Simulation summary

* rhombohedral ordered Ga₀.₅Al₀.₅ (101̄0) surface in R3̄m, rhombohedral, t_film = 10.1 Å: DFT (PBE) surface energy 0.57 J/m2
* trigonal FeTiS₂ in P3̄m1, trigonal: LAK (remark: doubtful) net moment 0.57 μB/atom
* trigonal CV₂ (101̄0) surface in P3̄m1, trigonal, t_film = 5.0 Å: DFT (PBEsol) work function 3.42 eV
* zinc-blende GeC in F-43m, P substituting for Ge, 1 in 16: PBEsol+D3(BJ) (remark: doubtful) net spin moment of the cell 0.000 μB, largest spin moment on one atom 0.000 μB
* marcasite lithium superoxide in Pnnm, orthorhombic, N at the O position (N(O)), 1 in every 16 substituted: DFT (PBE) (remark: doubtful) density of states within about 0.4 eV of the Fermi level 0.483 states/eV per atom
* trigonal ordered W₀.₅Mo₀.₅Se₁.₅Te₀.₅ in P3m1, trigonal, Nb at the Mo position (Nb(Mo)) (next to 6 Se), 1 in every 6 substituted: rev-vdW-DF2 (remark: doubtful) net spin moment of the cell 0.249 μB, largest spin moment on one atom 0.062 μB
* TiSi, (100) film, about 10 Å thick, with Cu for the outermost Si: WC density of states within about 0.2 eV of the Fermi level 0.787 states/eV per atom, spin polarisation near the Fermi level 23.88 %, largest spin moment on one atom 0.710 μB
* rhombohedral BiNbLi₂O₆ in R3̄, rhombohedral: DFT (PBEsol) (remark: without LO-TO splitting) top optical phonon 752 cm-1
* TiIrO4 in Cmmm, (100) surface, 6.4 Å film: rev-vdW-DF2+U (remark: doubtful: it includes the strain energy of another functional's geometry) surface energy 1.49 J/m2
* AuSn2 in Pbca, Sb substituting for Sn (site 1 of 2), 1 in 16: r²SCAN+rVV10 (remark: doubtful: it includes the strain energy of another functional's geometry) substitution energy 0.03 eV
* ZnSeO4 in P2/c, (001) surface, 9.6 Å film: DFT (PBE) (remark: doubtful: the cells may differ in a second way, such as a distortion that only some of them made, so their differences needn't come from the stated change) surface energy -0.80 J/m2
* cubic ZnIrHfCa (110) surface in F4̄3m, cubic, t_film = 7.0 Å: PET-MAD-S 1.6 (machine-learned potential) surface energy 1.00 J/m2